Calculated properties

| Compound | Case | Functional | Remark | log10 of the ratio of the uptake rate on Pt(111) to that on SiO2 at 150 °C | log10 of the ratio of the uptake rate on Pt(111) to that on SiO2 at 250 °C | log10 of the ratio of the uptake rate on Pt(111) to that on SiO2 at 350 °C |
|---|---|---|---|---|---|---|
| clean Pt(111) surface versus an a-SiO2 surface with 4.1 OH groups per nm² | initial uptake of Mo(CO)6 with no inhibitor, under 10 Pa of precursor | transition-state theory on optB88-vdW//r²SCAN+rVV10 (no better than guessing on published processes) | r2SCAN+rVV10 missed its lab check on sticking probabilities; first steps on ideal surfaces, not a film's selectivity; one patch of a glass that a learned potential made; the slab has a lower form; this approach missed its lab check on selectivity; uptake on Pt(111) may be too high | 7.1 | 6.6 | 6.2 |